Task: estimate the r2SCAN result for P on N's site next to interstitial F in wurtzite GaN in P63mc (charge +3, C1 symmetry, local vibrational mode: the highest of 5, mainly a stretch of N-P) (remark: the structure may be metastable in r2SCAN).
Answer: harmonic wavenumber shift Δν for ¹⁵N-for-¹⁴N substitution at one nitrogen atom 1.71 Å from the defect's phosphorus -20.2 cm⁻¹

Q: What does ωB97M-V/SMD//B3LYP-D4 give for the third intermediate in the aqueous cleavage of the Si-Si bond of SiH3-SiH3 (a cluster model of silicon) by F⁻ (1 further explicit water, etchant at 1 mol/L, associative path; at this point: with the bond broken and a new group on the center)?
A: The IAO charge on the central Si atom is 1.06 e and the charge of the departing Si atom in the intrinsic atomic orbital basis is -0.27 e.

Q: What does r2SCAN give for an In atom (bonded to 6 O; 3.04 Å from the defect) at interstitial H (charge +1; as a hydroxyl; nearest metals Zn at 2.4 Å, In at 2.6 Å, In at 2.7 Å, In at 3.0 Å and In at 3.1 Å) in amorphous In-Zn-O with In:Zn = 5:1 (remark: such values missed their lab check, which had only other elements; a learned potential made the glass)?
A: The quadrupole coupling constant C_Q of ¹¹⁵In is 138 MHz and the quadrupolar asymmetry parameter η_Q is 0.55.

Task: estimate the HSE06 result for Al on Hf's site next to a vacancy of O in monoclinic HfO2 in P21/c (on the O site with 3 Hf neighbours at a mean 2.08 Å, net spin 1 μB at charge 0 and 0 μB at charge -1, in a metastable form at charge -1).
Answer: acceptor ionization energy (0/−) 4.85 eV and (0/−) thermodynamic transition level below the conduction band edge 0.87 eV

Q: What does HSE06 give for an Al vacancy near the interface of a SiO2 layer on the polar faces of Al0.25Ga0.75N (0.6 Å into the Al0.25Ga0.75N from interface 1, the metal face, (0001), of Al0.25Ga0.75N against SiO2, at a site bonded to 3 N + 1 O) (remark: one site in one model; a metastable level; includes a wider rearrangement of the stack; a broken-symmetry spin state; this method missed its lab check)?
A: The ε(+1/0) − E_VBM, Al0.25Ga0.75N is 2.09 eV, the thermodynamic transition level (+1/0), energy below the conduction band edge of Al0.25Ga0.75N is 1.63 eV, the trap energy E_T − E_V for the +1/0 transition, with respect to the a-SiO2 valence band is 3.07 eV and the E_CBM(a-SiO2) − ε(+1/0) is 4.41 eV.

Q: What does rev-vdW-DF2 give for cyclo[CH(O)CH2CH2CHCHCH2CH2CH]* + O* → cyclo[CCH(O)CH2CH2CHCHCH2CH2]* + OH* on Rh(100) (remark: this method missed its lab check)?
A: The activation barrier with respect to the separately adsorbed reactants is 0.84 eV.

Task: estimate the r2SCAN result for wolfram (W) in Pm-3n, cubic (A15 structure, in tension along [111], other stresses relaxed).
Answer: elastic modulus E in the small-strain limit 291 GPa

Q: What does r2SCAN give for an O atom (bonded to 2 In and 2 Ga; to 1 In and 2 Ga without the defect; 2.37 Å from the defect) at interstitial H (charge -1; as H on metal; nearest metals Ga at 1.7 Å, Ga at 1.9 Å, Ga at 2.8 Å, Ga at 2.9 Å and In at 3.3 Å) in amorphous 3:2:1 indium-gallium-zinc oxide (remark: not checked against measurements; a learned potential made the glass; usually not the lowest form at this charge; without the cell's charged background, about 0.2 eV higher per unit of positive charge; with the core hole its sign may differ)?
A: The ΔE_B(O 1s, initial state) with respect to the pristine-film O average is -0.12 eV and the O 1s BE shift (initial state only, same atom, defective minus pristine) is 0.07 eV.

Q: What does rev-vdW-DF2 give for the band of the rock of CH3 bonded to N (the 3rd highest in wavenumber of 3 such; 2 modes per cell) at the reacting site after the step N-H* + Mo(NtBu)2(NMe2)2 → N-Mo(NtBu)2(NMe2)* + HNMe2 on β-Si3N4(0001) with 6.0 NH2/nm² and 6.0 NH/nm² (1.5 nm² cell) (remark: such values missed their lab check in r2SCAN+rVV10; the product may have lower forms)?
A: The intensity-weighted mean harmonic frequency is 1042 cm⁻¹.

Task: estimate the r2SCAN result for a free-standing 0.41 nm thick (11-20) film of Cu2Al3 in P-3m1 (2 atomic layers) (remark: this method missed its lab check on elements' work functions).
Answer: WF 4.54 eV

Task: estimate the r²SCAN+rVV10 result for a Cl atom (in ClOS; bonded to S) of reacted SOCl2 (split into ClOS (on Si) and Cl (on Si)) on Si(111), with one H on each top Si atom (coverage 0.87 per nm²) (remark: other products may be lower).
Answer: Cl-S bond distance 2.02 angstrom and vertical offset Δz from the highest non-H atom of the pre-adsorption surface 3.6 angstrom

Q: What does HSE06 ΔSCF on r²SCAN+rVV10 geometries give for an O atom (in ClMoO2; bonded to Mo; one of 2 alike) of the adsorbed product of the step Ge-H* + MoO2Cl2 → Ge-MoO2Cl* + HCl on Ge(111), with one H on each top Ge atom (coverage 0.80 per nm²) (remark: its lab check passed, but had no case like this; the product may have lower forms; less sure, as electrons probably drifted into a level that the hole pulls down)?
A: The O 1s core ionization energy (relative to the vacuum level of the surface with no adsorbate, calibrated using one experimental peak) is 535.27 eV.

Q: What does r²SCAN+rVV10 on rescaled rev-vdW-DF2 geometries give for S_Ta defect at a depth of 0.9 Å in N-terminated ε-TaN(10-11) (S relaxes off the site) (remark: the same calculation in rev-vdW-DF2 missed its lab check on pure metals; metastable, as the impurity lies over 1 eV lower away from the site)?
A: The substitution energy of S for Ta (S referenced to gas-phase H2S minus H2, Ta to solid Ta) is 2.38 eV and the ΔE_seg (this site minus the equivalent site at 3.3 Å depth) is -3.18 eV.

Task: estimate the RPBE result for one Ti adatom on strained Pt(111) (ε_xx = ε_yy = +1.5%) (remark: not checked against measurements).
Answer: lowest-barrier direction's hop activation energy 0.262 eV

Q: What does r2SCAN give for Cr_{Sn} in tetragonal rutile tin(IV) oxide (in its lowest form at each charge) (remark: the spin is unsure; not checked against measurements)?
A: The (+/0) thermodynamic transition level above the valence band edge is 0.22 eV, the shift per unit pressure of the (+1/0) defect level measured from the valence band edge, E_T − E_V is 9 meV/GPa and the rate of change with pressure of E_C − E_T for the (+1/0) level is 44 meV/GPa.

Task: estimate the rev-vdW-DF2 result for 6-atom magnesium nucleus on α-cristobalite SiO2(101) bearing 4.9 single (non-geminal) silanols per nm² (lowest form found, unreacted with the surface) (remark: the same calculation in r2SCAN+rVV10 missed its lab check; may include a change of the surface itself).
Answer: binding energy per atom relative to isolated adatoms (positive = bound) 0.31 eV, E_(N−1) + E_1 − E_N (adsorbed clusters and isolated adatom) 0.33 eV, excess energy per atom relative to the bulk metal 0.89 eV, average binding energy per atom of the supported cluster, free-atom reference (positive = bound) 0.48 eV, reaction energy for dissociation into adsorbed fragments of 4 and 2 atoms 0.64 eV and reaction energy for dissociation into adsorbed fragments of 3 and 3 atoms 1.03 eV